pyrite-type PtSb2 (Pa-3), (111) surface / r²SCAN+rVV10 / surface energy per unit area 1.34 J m-2
NaReN2 (R3m) / r²SCAN / V/N 10.5 Å3/atom